At the PBEsol on r2SCAN geometries level, the In_B defect in zirconium diboride in P6/mmm (Δμi ≤ 0 and vacancy E_f ≥ 0 as the only bounds on the rich limits, no limits from other compounds) (remark: not checked against measurements; may not be converged with the cell's size) shows a solution energy of In under Zr-rich conditions, relative to bulk In of 4.98 eV and a solution energy of In under B-rich conditions, relative to bulk In of 6.60 eV. At the HISS level, In on P's site in zinc-blende InP in F-43m (net spin 0 μB at charge +4 and 1 μB at charge +3) (remark: one charge is never the lowest (negative U)) shows a ΔQ in the one-dimensional configuration coordinate diagram (+4/+3) of 7.23 amu^½ Å and a largest atomic displacement between the +4 and +3 charge states of 0.55 Å. According to rev-vdW-DF2, the band of the antisymmetric Ru-C stretch of CH bonded to two C and Ru (the lower in wavenumber of 2 such; one mode per cell) at the reacting site after the step Ru(EtCp)2 → C14H17Ru* + H* (Ru(EtCp)2 dissociates at a C-H bond of an ethyl's CH3) on Ir(111) with no preadsorbed species (computational cell 1.0 nm² in area) (remark: not checked against measurements; the product may have lower forms) has an integrated IR absorption intensity per cell, polarised along the surface normal of 0.4 km/mol. According to LAK on r2SCAN geometries, an O atom (bonded to 1 Ga and 2 Zn; 3.99 Å from the defect) at interstitial H (charge +1; as a hydroxyl; nearest metals Zn at 2.4 Å, Zn at 2.4 Å, Zn at 2.6 Å, Ga at 2.8 Å and Zn at 2.8 Å) in a-In–Ga–Zn–O with cation ratio In:Ga:Zn = 1:3:6 (remark: such values missed their lab check; a learned potential made the glass; includes a lasting rearrangement of the glass; the sign means little, as η is near 1) has a C_Q(¹⁷O) of -4.13 MHz. According to r2SCAN+rVV10, a C atom (bonded to 3 H and C; 3.2 Å above the adsorbate-free surface's top heavy atom; one of 5 alike) of intact adsorbed W(NtBu)2(NMe2)2 on bare C54-TiSi2(001) (coverage 0.64 per nm²) (remark: the thin slab distorts; the surface is metastable, as it has a lower form; partly dissociated, with a bond stretched by over 18%; a bond of the surface opens) has an interatomic distance between bonded C and H atoms of 1.09 Å and a bonded C–C distance of 1.54 Å. At the RPBE on r2SCAN geometries level, Zn on Ti's site in amorphous Ti38B25N37 (mean over sites) (remark: not checked against measurements; a learned potential made the glass; only 2 sites gave a value; sites were chosen for an easy hop of the host's atom) shows an activation barrier for a jump into an adjacent vacant Ti site of 0.10 eV and an excess activation energy of vacancy-mediated hopping over Ti's own (hop barrier difference less vacancy binding) of -1.06 eV. At the r2SCAN level, a Ga atom (bonded to 4 O; 3.97 Å from the defect) at an O vacancy (charge +2; the missing O was bonded to 2 In and 1 Ga; nearest metals In at 1.9 Å, In at 2.3 Å, Ga at 2.6 Å, Ga at 3.1 Å and In at 3.2 Å) in amorphous In-Ga oxide (In:Ga = 1:1) (remark: not checked against measurements; a learned potential made the glass; without the cell's charged background, about 0.2 eV higher per unit of positive charge; with the core hole its sign may differ) shows an initial-state Ga 1s core-level binding energy shift relative to the Ga average in the defect-free film of 0.02 eV and an initial-state Ga 1s core-level shift (CLS) from the same atom's binding energy in the pristine structure of 0.04 eV. At the RPBE on rescaled r2SCAN geometries level, I trapped at a vacancy of Al in IrAl in Pm-3m (remark: not checked against measurements; the real crystal is probably full of vacancies, unlike this ideal one; the small cell strains the interstitial, raising its energy) shows a common logarithm of the vacancy content per matrix atom that puts half of the I in I–vacancy complexes at 100 °C of -87.9, a common logarithm of the vacancy content per matrix atom that puts half of the I in I–vacancy complexes at 400 °C of -48.6 and a common logarithm of the vacancy content per matrix atom that puts half of the I in I–vacancy complexes at 800 °C of -30.4. According to PBEsol ΔSCF on r2SCAN geometries, a nearest-neighbor La_Zr–Si_Zr pair in monoclinic zirconia (charge -1, atom: Si with 4 O at 1.63 to 1.69 Å, part of the defect) (remark: such values missed their lab check; the frozen core may make Si's shifts 10 to 20% too large) has a Si 2p core-level binding energy shift relative to substitutional Si on the Zr site in charge state 0 of -0.34 eV. According to optB88-vdW//rev-vdW-DF2, Mo(CH2CHCH2)4 on CH2CHCH2-precovered Mo(110) (2.9 CH2CHCH2/nm²) (slab area 1.75 × 10⁻¹⁴ cm² per cell) (remark: the same calculation in rev-vdW-DF2 missed its lab check on clean surfaces; the layer rearranges into a higher form than its reference, and a lower one may exist; the search may have missed a lower arrangement of the layer) has an adsorption energy, with more negative values meaning stronger binding of -1.13 eV. At the HSE06-D3(BJ)//r2SCAN+rVV10 level, the etch step (*O)2SiF2 + HCl(g) → (*O)SiClF2 + *OH (HCl breaking the Si-O back bond; once the site has reacted with 1 HF) on α-cristobalite SiO2(101) with 4.9 NH2 per nm² (1.63 nm² cell) (remark: r2SCAN+rVV10 missed its lab check on barriers; the surface is metastable, as it has a lower form) shows an energy of the transition state with respect to the infinitely separated reactants of 0.99 eV and a reverse energy barrier ΔE‡ relative to an intermediate of 0.65 eV. At the r2SCAN+rVV10 level, the etch step (*Si)2SiBr2 → the surface without it + SiBr2(g) (SiBr2 leaving; once the site has reacted with 1 HBr) on H-covered Si(111) with one adatom bound to each topmost Si (simulation box with 1.15 nm² in-plane area) (remark: the saddle may be that of another motion) shows a Si-Si distance at the transition state (a bond that the reaction breaks, shorter of two) of 3.98 Å and a Si-Si distance at the transition state (a bond that the reaction breaks, longer of two) of 4.83 Å. According to LDA + Kubo-Greenwood on PBEsol geometries, structurally amorphous Ni30Al45O25 (quenched from the liquid, stationary atoms) (remark: the same calculation in r2SCAN missed its lab check on glasses; its elements have begun to separate, so it may depend on the cell's size; a learned potential made the glass) has a resistivity at 0 K of 246 μΩ·cm. According to HSE06, the Au_Hf defect in ordered Hf0.5Zr0.5O2 in Pc (spin magnetic moments of 0 and 1 μB in charge states -3 and -4, respectively) (remark: it has rearranged away from the named sites; one charge is never the lowest (negative U); such values missed their lab check) has a lattice relaxation energy in charge state -3, starting from the relaxed structure of charge state -4 of 1.50 eV, a Huang–Rhys factor on the q = -3 potential energy surface, starting from the q = -4 structure of 90, an effective phonon energy ħΩ in charge state -3, along the -3/-4 configuration coordinate of 14 meV and an effective phonon energy ħΩ in charge state -4, along the -3/-4 configuration coordinate of 18 meV. At the binary-encounter-Bethe (BEB) theory on G0W0 levels//ωB97X-D3(BJ) level, gaseous VCl4 (name: vanadium tetrachloride) (remark: not checked against measurements) shows a peak total electron-impact ionisation cross-section of 16.6 Å² and an E(σ_max) for electron-impact ionization of 72 eV. According to HSE06 on r2SCAN geometries, S dopant on the Ge lattice site at the Shockley partial with 30° between its line and Burgers vector in germanium in Fd-3m (Burgers vector 1/6⟨112⟩, line along ⟨110⟩, glide plane (111), core structure: glide set, with its core atoms paired along the line, one defect per 16.1 Å of line) (remark: not checked against measurements; an electronic state is unsure) has a ground-state charge of the core-segregated defect with EF at the middle of the band gap of 0.00 e, a ground-state charge of the defect in bulk material away from the dislocation, EF at the middle of the band gap of 1 e, a bulk defect level (+2/+1) above Ev of 0.33 eV and a bulk defect level (+1/0) above Ev of 0.44 eV.